Calculated properties

DFT (r2SCAN) predicts that a configurationally random alloy of Sc0.875Y0.125AlO3 (Pnma) has an atomic volume of 9 Å³/atom.
r2SCAN with HSE06 band edges gives interstitial Zr in Zr(PO4)F (C2/c) (remark: further charges may be stable) a (0/+1) charge transition level above the VBM of 5.59 eV and a (0/+1) charge transition level below the CBM of 0.54 eV.
DFT (r2SCAN) predicts that the (101) surface of strontianite (SrCO3) (Pnma) (ending in 2 O over SrC, from the bulk band edges) has an ionization potential (IP) of 5.8 eV.
r2SCAN with HSE06 band edges predicts that a Ga-on-Ti substitution in titanium dioxide-II (in the growth regime where the defect forms most readily) has a defect formation energy at mid-gap of 0.45 eV.
DFT (r2SCAN) predicts that the N12 P6 Se1 Zn4(110) surface (I-43m) (a half layer of P termination above 2 N) has a filled surface-state level above E_v of 1.19 eV, an energy of the lowest unoccupied surface state below the CBM of 2.30 eV and an isotropic part of the surface stress tensor (positive for tension) of 3.9 N/m.
DFT (r2SCAN) gives a (100)-oriented surface of Ta2Si (ditantalum silicide) (Pnma) (Ta termination above Ta and, on the other side, Ta termination above 2 Si) an average surface energy of 3.11 J/m^2 and a mean surface stress (f_xx + f_yy)/2 (tension positive) of 2.4 N/m.
DFT (r2SCAN) gives Nb11 Ta1 (Immm) a ΔH_f of 0.0 eV atom⁻¹.
r2SCAN with HSE06 band edges gives a Mo-on-vanadium substitution in Li1 O5 Te1 V1 (P212121) (remark: further charges may be stable) a (0/+1) charge transition level above the VBM of 2.50 eV and a (0/+1) charge transition level below the CBM of 1.52 eV.
r2SCAN with HSE06 band edges gives a Ni-on-Mg substitution in MgGeN2 (magnesium germanium nitride) (I-42d) (in equilibrium with the competing phases the host would decompose into) a formation energy (charge +2, Fermi level at VBM) of 1.36 eV, a formation energy (charge +1, Fermi level at VBM) of 1.40 eV, a formation energy (charge 0, Fermi level at VBM) of 2.69 eV, a formation energy (charge -1, Fermi level at VBM) of 6.07 eV and a formation energy (charge -2, Fermi level at VBM) of 11.02 eV.
DFT (r2SCAN) gives a dilute Cu impurity in FeB4 (iron tetraboride) (Pnnm) (remark: it replaces B; with a chemical potential of 0.0 eV for the replaced atom) an E_sol relative to the pure solute element of 1.65 eV.
DFT (r2SCAN) gives the Al2 Fe2 Ir1 Rh1 Ti2(100) surface (P-4m2) (TiFeRhAl termination above TiFeIrAl, from the bulk band edges) an ionization potential (IP) of 4.4 eV.
hybrid DFT (HSE06) predicts that the Bi4 Fe1 S7(001) surface (C2/m) (S termination above Bi, from the bulk band edges) has an electron affinity (EA) of 4.1 eV.